Simulation summary

Formula & Symmetry & Theory & f-electron excitation energy to the unoccupied bands in the Hubbard-I approximation [eV] \\
\hline
rhombohedral GaRh$_{3}$Sm$_{2}$ & R$\bar{3}$m & PBEsol & 5.1 \\
LaYbSb & I4/mmm & PBEsol & 0.4 \\